Calculated properties

V15Ru (Pm-3m), neutral v_V defect (site 1 of 4), 32-atom simulation cell / HSE06 / density of states within about 0.4 eV of the Fermi energy: 0.962 states/eV per atom
Hg7STe6 (I-4m2), Au substituting for Hg (site 4 of 4), 1 in 14 / r²SCAN+rVV10 (remark: doubtful) / net spin magnetic moment per cell: 0.333 Bohr magnetons / maximum site-projected spin moment: 0.047 Bohr magnetons
Ge2Sb4S3Te5 (Cm), neutral V_Te defect (site 4 of 5), 42-atom simulation cell / r²SCAN+rVV10 / computed energy gap between occupied and unoccupied states: 0.000 eV
Cu6Zn (R-3), (10-11) surface, 8.5 Å film / SevenNet-0 (machine-learned potential) / specific surface energy: 1.56 J/m2
IrPdGe (P4/nmm), (100) slab, 3.8 Å thick layer / WC / vacuum work function: 5.06 eV
Hf3Pt2PdZnIn2 (Amm2), (010) slab, 12.9 Å thick layer / r²SCAN / specific surface energy: 1.79 J/m2
ScZn3GaO6 (R3m), neutral V_O defect (site 1 of 6), 33-atom supercell, elemental reference states / r²SCAN+rVV10 / energy of formation: 4.61 eV
TmNi4Au (F-43m), Li_Au defect, 1 out of 4 / PBEsol (remark: doubtful: the cells may be in different spin or electronic states, so their differences needn't come from the stated change) / ΔE_sub: 0.18 eV
Sr2Au2PAs (P-6m2), (11-20) slab, 6.6 Å thick layer / HSE06 / CBM depth below vacuum: 3.72 eV
HfZrCTe (P-3m1), neutral V_C defect (next to 6 Zr), 32-atom simulation cell / HSE06 / density of states within about 0.4 eV of the Fermi energy: 0.301 states/eV per atom
BaSr3Zr4O12 (Pm), neutral V_Sr defect (site 1 of 3), 40-atom supercell, elemental reference states / r²SCAN / energy of formation: 9.48 eV
Au3Cu5Sn8 (P-3m1), neutral Au_Sn defect (site 4 of 4), 48-atom simulation cell / r²SCAN+D3(BJ) / density of states within about 0.4 eV of the Fermi energy: 0.327 states/eV per atom
rock-salt TaC (Fm-3m), Y substituting for Ta, 1 in 16 / HSEsol / density of states within about 0.4 eV of the Fermi energy: 0.271 states/eV per atom
Mn2ZnC (R3m) / MACE-MPA-0 (machine-learned potential) / G_Hill: 76.82 GPa / polycrystalline Young's modulus (Hill): 188.6 GPa / elastic constant C11: 223.9 GPa / elastic constant C12: 69.91 GPa / elastic constant C13: 65.06 GPa / elastic constant C33: 194.4 GPa
Zr3Ti3V4Si6 (Amm2), neutral V interstitial, 32-atom cell, from the pure elements / MACE-MPA-0 (machine-learned potential) / energy of formation: 2.19 eV
Zr3Co2PdAl3 (P-62m), (10-10) slab, 6.0 Å thick layer / r²SCAN / average nearest-neighbor distance ⟨d_NN⟩: 2.515 Å / distance between the top and bottom atomic planes of the slab: 4.692 Å / shortest nearest-neighbor distance: 2.466 Å
K2AuIBr4 (C2/m) / r²SCAN+rVV10 (remark: doubtful: it includes the strain energy of another functional's geometry) / alloy formation enthalpy from the C2/m parent compounds K2AuI5 and K2AuBr5: 3.687 meV/atom
FeCoSi (P-62m), (10-10) slab, 15.2 Å thick layer / PBEsol / specific surface energy: 2.83 J/m2
CrSbSe (P213), (001) slab, 6.3 Å thick layer / r²SCAN / vacuum work function: 4.90 eV
PbZn3S4 (P-43m), Al substituting for Zn, 1 in 12 / MACE-MPA-0 (machine-learned potential) / ΔE_sub: -0.13 eV
MgLu2TiO6 (P21/c) / r²SCAN / unit-cell parameter a: 5.207 Å / lattice constant b: 5.537 Å / lattice parameter c: 9.168 Å
Pd9AgBi2 (P4/mmm), Au substituting for Pd (site 2 of 4), 1 in 18 / r²SCAN / ΔE_sub: 0.22 eV
PtCu8 (I4/mmm) / MEAM (force field) / mean atomic volume: 12.2 Å3/atom
HfCoAs (Pnma) / PBEsol / density of states within about 0.4 eV of the Fermi energy: 0.437 states/eV per atom